First-principles data

Crystal	Case	Method	Remark	Absolute height of the 1st of 4 peaks in the oxygen K-edge absorption spectrum [Mb]	O K-edge absorption cross section at the 2nd of 4 peaks [Mb]	O K-edge absorption cross section at the 3rd of 4 peaks [Mb]	Photoabsorption cross-section σ at O K-edge peak 4 of 4 [Mb]
low-density a-InGaZnO4 model with ρ = 5.53 g·cm⁻³	O atom (neighbours Ga at 1.81 Å (which has 4 O), Ga at 1.90 Å (4 O), In at 2.14 Å (6 O)), quenched, defect-free, sample ID 1, 1 eV broadening applied, energy calibrant: measured ZnO peak	LAK with a full core hole on r2SCAN geometries	not checked against measurements; a learned potential made the glass	0.88	1.10	0.72	0.33